First-principles data

DFT-r2SCAN gives BaPbMnO4 [I4mm] an energy lowering from the most stable collinear to a spiral spin structure of 0.0 meV per magnetic atom, a magnitude of the spin-spiral wave vector q of 0 ° per nm, a deviation from collinearity of the nearest mutually rotated spins in the spin spiral of 0.00 deg and a share of the cost of twisting the spins removed by exchange frustration of 25 %.